Calculated properties

| crystal | system | method | remark | log10 of the relative uptake rate on W(110) versus SiO2 at 150 °C | log10 of the relative uptake rate on W(110) versus SiO2 at 250 °C | log10 of the relative uptake rate on W(110) versus SiO2 at 350 °C |
|---|---|---|---|---|---|---|
| bare W(110) vs. a-SiO2 (4.1 OH/nm²) | initial uptake of tetraisopropoxohafnium after the inhibitor aniline (100 Pa; a full layer wherever it stays), under 10 Pa of precursor | transition-state theory on optB88-vdW//r²SCAN+rVV10 (no better than guessing on published processes) | r2SCAN+rVV10 missed its lab check on sticking probabilities; first steps on ideal surfaces, not a film's selectivity; one patch of a glass that a learned potential made; the slab has a lower form; this approach missed its lab check on selectivity; uptake on W(110) may be too high | 0.0 | 0.0 | 0.0 |